Within r²SCAN, the N_O–P_Si complex in alpha-quartz silicon(IV) oxide (net charge 0 e) is found to have a mean QTAIM charge q(O) of 3 atoms 2.0 Å from the centre of the defect of -1.59 e, a Bader charge on a single Si atom at 2.3 Å from the defect centre of 3.20 e, a Bader charge on a single O atom at 3.0 Å from the defect centre of -1.62 e, a Bader charge on a single Si atom at 3.1 Å from the defect centre of 3.23 e, a mean QTAIM charge q(O) of 2 atoms 3.3 Å from the centre of the defect of -1.62 e and a mean QTAIM charge q(Si) of 2 atoms 3.4 Å from the centre of the defect of 3.23 e.